| Compound | Space group | System | Method | Remark | Result |
|---|---|---|---|---|---|
| rock-salt yttrium monosulphide | Fm-3m, no. 225 | (001) slab, 21.8 Å film | DFT (PBEsol) | - | density of states within about 0.2 eV of the Fermi level 0.405 states/eV per atom |
| Ta2TiC3 | Immm | (001) surface, 9.3 Å film | DFT (PBEsol) | - | density of states within about 0.2 eV of the Fermi level 0.337 states/eV per atom |
| B31 nickel monosilicide | - | (100) slab, 7.7 Å film | DFT (PBE) | - | density of states within about 0.2 eV of the Fermi level 0.553 states/eV per atom |
| ordered Sn₀.₇₅Si₀.₂₅ | I-42d, no. 122 | - | DFT (PBEsol) | - | density of states within about 0.2 eV of the Fermi level 0.499 states/eV per atom |
| Pt₂NiCd | C2/m, no. 12 | (010) slab, 8.3 Å film | DFT (PBE) | - | density of states within about 0.2 eV of the Fermi level 1.525 states/eV per atom |
| ScAu₂ | - | (001)-oriented film, about 13 Å thick, with Ag for the outermost Au | LDA (VWN) | doubtful | density of states within about 0.2 eV of the Fermi level 0.587 states/eV per atom |
| NaYAgIn | - | (110)-oriented film, about 8 Å thick, with Tl for the outermost In | DFT (PBE) | - | density of states within about 0.2 eV of the Fermi level 0.819 states/eV per atom |
| rutile vanadium(IV) oxide | P4₂/mnm, no. 136 | (100) slab, 6.8 Å film | DFT (PBEsol) | - | density of states within about 0.2 eV of the Fermi level 0.427 states/eV per atom; largest spin moment on one atom 1.443 μB |
| theta-TaN | P-6m2 | (11-20) surface, 8.8 Å film | PW91 | - | density of states within about 0.2 eV of the Fermi level 0.507 states/eV per atom |
| LiZrTa | P6₃/mmc, no. 194 | (10-10) slab, 8.2 Å film | DFT (PBE) | - | density of states within about 0.2 eV of the Fermi level 0.894 states/eV per atom |
| AuIn₂ | P4/nmm, no. 129 | (100) slab, 3.5 Å film | r2SCAN+rVV10 | - | density of states within about 0.2 eV of the Fermi level 0.385 states/eV per atom |
| NaTl-type LiCd | Fd-3m, no. 227 | (111) slab, 3.9 Å film | DFT (PBE) | - | density of states within about 0.2 eV of the Fermi level 0.520 states/eV per atom |
| NiPt | P-6m2, no. 187 | (11-20) slab, 6.8 Å film | vdW-DF-cx | - | density of states within about 0.2 eV of the Fermi level 1.727 states/eV per atom; spin polarisation near the Fermi level -56.40 %; largest spin moment on one atom 0.833 μB |
| molybdenum | Im-3m, no. 229 | (110) slab, 13.2 Å film | DFT (PBE) | - | density of states within about 0.2 eV of the Fermi level 0.800 states/eV per atom |
| aluminium | - | (110)-oriented film, about 10 Å thick, with Cu for the outermost Al | DFT (PBE) | - | density of states within about 0.2 eV of the Fermi level 0.327 states/eV per atom |
| HfCoIrSi2 | Cmme | (110) surface, 9.5 Å film | DFT (PBEsol) | - | density of states within about 0.2 eV of the Fermi level 0.602 states/eV per atom; spin polarisation near the Fermi level 0.46 %; largest spin moment on one atom 0.205 μB |